Computed values

Q: What does r2SCAN + one-dimensional multiphonon theory with HSE06 coupling give for the complex formed by sulfur substituting for oxygen and the gallium vacancy in beta-Ga2O3 (space group C2/m, monoclinic) (CN(Ga site) = 4 O at 1.84 Å on average, CN(O site) = 3 Ga at 1.87 Å on average, total moment 1 μ_B in the +2 charge state and 0 μ_B in the +1 charge state, using the metastable structure of the +1 charge state) (remark: it has rearranged away from the named sites; one charge is never the lowest (negative U); the same atoms are lower as another defect; the host also self-traps holes; from an extrapolated curve; the repulsion is overstated; such values missed their lab check badly, and real capture can be far faster)?
A: The direct multiphonon capture cross-section at 300 K (hole capture at charge +1) is 7.2e-21 cm².

Q: What does RPBE//rev-vdW-DF2 give for the reaction Ru(EtCp)(dmpd)* → Ru(dmpd)* + (EtCp)* on Ru(10-15) precovered with 5.9 O per nm² (1.69 nm² cell, dmpd: 2,4-dimethylpentadienyl) (remark: the layer rearranges into a higher form than its reference, and a lower one may exist; the barrier may be far too high, as the path may not begin at the reactant's lowest pose; the search may have missed a lower arrangement of the layer)?
A: The activation barrier from the adsorbed reactant is 2.26 eV.

Q: What does optB86b-vdW give for a 4-layer stack of H-MoTe2 in AbA CaC AbA BcB stacking (stacking sequence read from the bottom up, capital letters denote anions) (remark: not checked against measurements; sensitive to the choice of valence shells)?
A: The interlayer binding energy (per interface) is 24.87 meV/Å².

Q: What does transition-state theory on HSE06-D3(BJ)//r2SCAN+rVV10 give for the reaction O-H* + SnBr4 → O-SnBr3* + HBr (first ligand exchange) on hydroxylated (110) face of rutile SnO2 with 4.7 terminal OH and 4.7 bridging OH per nm² (cell cross-section 1.29 nm² parallel to the surface) (remark: r2SCAN+rVV10 missed its lab check on barriers; a lower path may exist; sensitive to the slab's thickness)?
A: The log10 of the rate constant of crossing the barrier in s⁻¹ (from the adsorbed state, 300 °C) is 3.1 and the log10 of the rate constant of crossing the barrier in s⁻¹ (from the adsorbed state, 400 °C) is 4.6.

Q: What does HSE06 ΔSCF on r2SCAN+rVV10 geometries give for a Si atom (in a molecule with no bond to the surface; bonded to O and 3 C) of intact adsorbed SiMe3(OH) on α-cristobalite SiO2(101) with 4.9 single silanols per nm² (coverage 0.61 per nm²) (remark: not checked against measurements)?
A: The core-level Si 2p3/2 binding-energy shift (relative to Si bonded to O and 3 C in gaseous SiMe3(OH)) is 0.15 eV.

Task: estimate the r2SCAN+rVV10 result for the band of the rock of CH3 bonded to N (the 3rd highest in wavenumber of 3 such; 6 modes per cell) at the reacting site after the step O-H* + Hf(NMe2)4 → O-Hf(NMe2)3* + HNMe2 on β-Si3N4(0001) with surface densities of 6.0 nm⁻² for OH and 6.0 nm⁻² for NH (cell covering 1.5 square nanometres) (remark: such values missed their lab check in r2SCAN+rVV10; the product may have lower forms).
Answer: harmonic wavenumber (intensity-weighted mean) 1080 cm-1 and harmonic wavenumber with D in place of H 830 cm-1

Task: estimate the DD-PBE0 on r2SCAN geometries result for an added iridium atom in amorphous silicon oxycarbide with 9% C and no H (charge -1, Fermi level at the gap centre, ⟨lowest-energy site⟩ averaged over the simulation cells) (remark: not checked against measurements; the glass is a bond-switching model; the glass settled further in some cells).
Answer: solution energy (against a free Ir atom) -2.08 eV

Q: What does r2SCAN+rVV10 give for one K atom on free-standing monolayer 1H-MoS2 with O in place of both S atoms of one column (where it lands)?
A: The Bader charge of K is 0.92 e and the shortest K-O distance is 2.49 Å.

Task: estimate the r2SCAN-D4/SMD//B3LYP-D4 result for the aqueous cleavage of the B-O bond of B(OH)2-OSi(OH)3 (a cluster model of borosilicate glass) by water (4 further explicit waters, in pure water, an alternative to the lowest path found, associative path) (remark: this method missed its lab check).
Answer: Gibbs energy barrier at 25 °C (largest rise from the reactants or any minimum reached first) 44.4 kJ/mol

Task: estimate the r2SCAN+rVV10 result for initially bare NiSi(010), in the setting Pnma, whose b is the shortest axis, after adsorbing 14.2 Br per nm² (1.13 nm² cell) (remark: a rebuilt layer, which a real surface needn't reach; the starting surface has a lower form).
Answer: work function 4.65 eV and change in work function from the unmodified surface -0.13 eV

Q: What does DFT (PBEsol) give for a single Co adatom on monolayer 1T-PtS2 (remark: the same calculation in r2SCAN+rVV10 missed its lab check on metal adatoms)?
A: The adsorption energy from the free atom (negative if bound) is -3.361 eV.

Task: estimate the DD-PBE0 on r2SCAN geometries result for an extra Ta atom in amorphous Si2N2O (Fermi level at mid-gap) (remark: not checked against measurements; a learned potential made the glass; the guest binds to a flaw of the glass in some cells).
Answer: most stable charge state 1 e